Computed values

| Crystal | Symmetry | System | Functional | Remark | Result |
|---|---|---|---|---|---|
| monoclinic Pb2Sn6Se5S3 | Cm | - | rev-vdW-DF2 | - | effective mass of electrons 0.21 m_e |
| Sr2La2O5 | Cmce | Ba substituting for La, 1 in 8 | N12-SX | doubtful: a hybrid seldom loses a moment, so this one has probably kept a false state from its start | calculated width of the largest electronic gap close to E_F 4.968 eV; calculated E_LUMO − E_HOMO 0.000 eV; net spin magnetisation per cell 0.000 μB; largest single-site spin moment (m_max) 0.001 μB |
| tetragonal Zr8C4O | P-4m2 | - | r2SCAN | - | cell length a 4.633 Å; c 9.598 Å |
| orthorhombic K2CuBr3 | Pnma | iodine on the bromine site (I(Br)) (site 1 of 3), 1/24 substitution | r²SCAN+D4 | - | substitution energy 0.57 eV |
| monoclinic Al6PAs3Sb2 | Pm | neutral missing antimony atom (v(Sb)) (site 2 of 2), 24-atom host supercell, chemical potentials taken from the elemental phases | r2SCAN | - | E_form 3.56 eV |
| trigonal LaLuO3 (lanthanum lutetium oxide) | P3m1 | - | r2SCAN | - | cell length a 3.766 Å; c 5.944 Å; mass density 8.229 g/cc; average distance from each atom to its closest neighbor 2.289 Å; minimum interatomic distance 2.164 Å |
| orthorhombic CuTl2PbN6O12 | Fmmm | neutral copper-on-thallium antisite (Cu(Tl)), 44 atoms per supercell | LDA | - | density of electronic states g(E) within roughly 0.4 eV on either side of the Fermi level 0.213 states/eV per atom; net spin magnetisation per cell 0.000 μB; largest single-site spin moment (m_max) 0.000 μB |
| orthorhombic Hf5ZrC3N3 | Amm2 | - | r2SCAN | - | density of electronic states g(E) within roughly 0.4 eV on either side of the Fermi level 0.210 states/eV per atom |
| Ni3Ti-type TiPt3 | - | - | r2SCAN | - | density of electronic states g(E) within roughly 0.4 eV on either side of the Fermi level 0.504 states/eV per atom |
| monoclinic Ga2Al2AsSb3 | C2 | silicon on the arsenic site (Si(As)), 1/4 substitution | r2SCAN | - | cell length a 13.52 Å; length of lattice vector b 6.018 Å; c 6.019 Å; average of the 4 shortest interatomic distances from the doping site 2.433 Å; per-atom volume change ΔV/V_0 -0.139 % |
| monoclinic FeCoNi3Pt3 | C2/m | - | GAM | doubtful: the cell and its end members may not have kept one structure | enthalpy of mixing ΔH_mix from the Fm-3m end members FeCoPt6 and FeCoNi6 -28.74 meV atom⁻¹ |
| monoclinic Hf2Zr2Se3STe4 | Cm | - | r²SCAN+D3(BJ) | - | mean interatomic distance between selenium and its 3 nearest neighbouring atoms 2.712 Å; mean interatomic distance between sulfur and its 3 nearest neighbouring atoms 2.586 Å |
| wurtzite-derived zinc silicon nitride | - | copper on the zinc site (Cu(Zn)), 1/8 substitution | r²SCAN+D4 | - | net spin magnetisation per cell 1 μB; largest single-site spin moment (m_max) 0.563 μB |
| tetragonal Na2TlPO4 | I-42m | nitrogen on the oxygen site (N(O)), 1/16 substitution | DD-RSH-CAM | doubtful | calculated width of the largest electronic gap close to E_F 3.584 eV |
| Nb4AlC2 | Cmcm | - | HSE03 | - | density of electronic states g(E) within roughly 0.4 eV on either side of the Fermi level 0.361 states/eV per atom |
| monoclinic Ge2Bi2Se5 | Cm | (010) surface, d_slab = 8.6 Å | HSEsol | - | IP 5.04 eV |
| hexagonal TiRuP | P-62m | (10-10) surface, d_slab = 5.4 Å | r2SCAN | - | density of electronic states g(E) within roughly 0.2 eV on either side of the Fermi level 0.935 states/eV per atom |
| hexagonal NbInS2 | P-6m2 | (11-20) surface, d_slab = 8.2 Å | HSE12s | - | WF 4.15 eV |
| hexagonal WAl5 | P6322 | zinc on the aluminum site (Zn(Al)) (site 1 of 3), 1/40 substitution | HSE12s | - | density of electronic states g(E) within roughly 0.4 eV on either side of the Fermi level 0.143 states/eV per atom |
| monoclinic LaY2ScP4 | P2/m | neutral missing scandium atom (v(Sc)), 32-atom host supercell, chemical potentials taken from the elemental phases | HSE06 | doubtful: it includes the strain energy of another functional's geometry | E_form 7.49 eV |
| Mg2CuGaS4 | I-42m | P substituting for S, 1 in 16 | PBEsol | doubtful | substitution energy 2.36 eV |
| ZrTiCu | - | slab model of the (110) surface, ~9 Å thick, outermost Cu replaced by Ag | HISS | doubtful | WF 3.81 eV |
| Ca2Pd6Ga | C2/m | In substituting for Pd (11-fold site), 1 in 24 | HSE06 | - | substitution energy -0.26 eV |
| trigonal Sn2Sb2STe4 | P-3m1 | - | HSE06 | - | calculated width of the largest electronic gap close to E_F 0.396 eV; calculated E_LUMO − E_HOMO 0.396 eV |
| TiTaCu2Ge4 | P4mm | neutral Ta vacancy, 32-atom cell, from the pure elements | PBEsol | - | E_form 2.22 eV |
| trigonal ZrOsAs | P31m | neutral zirconium-on-osmium antisite (Zr(Os)), 27 atoms per supercell | r²SCAN+SOC | - | density of electronic states g(E) within roughly 0.4 eV on either side of the Fermi level 0.453 states/eV per atom |
| tetragonal MgTa2O6 (magnesium tantalate) | P42/mnm | tellurium on the tantalum site (Te(Ta)), 1/8 substitution | PBEsol | - | cell length a 4.730 Å; c 9.235 Å; average of the 6 shortest interatomic distances from the doping site 2.040 Å; per-atom volume change ΔV/V_0 0.646 % |
| Mo4MnB2Si | Fmmm | - | HSE06 | not the ground state | density of electronic states g(E) within roughly 0.4 eV on either side of the Fermi level 0.389 states/eV per atom; DOS spin polarization near E_F 23.36 %; largest single-site spin moment (m_max) 3.333 μB |
| tetragonal MnAl (manganese aluminum) | P4/mmm | nickel on the manganese site (Ni(Mn)), 25% Ni doping | WC | - | density of electronic states g(E) within roughly 0.4 eV on either side of the Fermi level 0.781 states/eV per atom; DOS spin polarization near E_F -60.93 %; net spin magnetisation per cell 4.785 μB; largest single-site spin moment (m_max) 1.641 μB |
| trigonal Hg3S2Se | P3m1 | - | Stillinger-Weber (force field) | - | elastic stiffness coefficient c44 20.00 GPa; Hill-averaged Poisson ratio 0.341; polycrystalline longitudinal elastic wave velocity v_l 3.410 km s⁻¹; v_t (polycrystal) 1.675 km s⁻¹; Debye temperature from elastic constants 188.9 K |
| Ti3Ta2NbGeSi2 | Amm2 | - | PET-MAD-S 1.6 (machine-learned potential) | - | volume 15.9 Å³/atom |
| MnNi6Al | P4/mmm | - | MACE-MPA-0 (machine-learned potential) | - | volume 11.4 Å³/atom |